First-principles data

| formula | symmetry | system | lab value | functional | result |
|---|---|---|---|---|---|
| body-centered cubic vanadium | - | (321)-oriented surface | V (Im-3m): work function 4.12 eV (thermionic) | r2SCAN meta-GGA | work function 4.21 eV |
| BaSr3Ga2Nb2O12 | Ibam, #72 | - | - | r2SCAN meta-GGA | ΔEf -2.96 eV atom⁻¹ |
| NiGe(OH)6 | R-3 | - | - | r2SCAN+U | shear modulus of elasticity 64 GPa; E 158 GPa |
| scheelite-type strontium molybdate | - | - | - | r2SCAN meta-GGA | weighted surface energy of the Wulff shape 0.60 J/m²; dominant facet family's share of the equilibrium crystal shape (ECS) area 51 %; particle flatness (Wulff model) 1.18; elongation of the equilibrium crystal shape 1; sphericity Ψ of the equilibrium particle shape 0.93; formation energy of a 5-nanometer particle -2.701 eV atom⁻¹ |
| PdSnIrSbS2 | Pca21, #29 | - | - | r2SCAN+rVV10 | volume 18.9 Å³/atom |
| Al3VO6 (aluminum vanadium oxide) | P1, #1 | - | - | r2SCAN+U | volume 8.9 Å³/atom |
| Be4ZrN4 | Cmcm | - | - | HSE06 with spin-orbit coupling where it matters, averaged at 300 K, over all directions | ⟨mh*⟩ (HSE06) 1.42 mₑ |
| Mg6Rh5Au intermetallic | Cmmm, #65 | - | - | r2SCAN meta-GGA | volume 15.1 Å³/atom |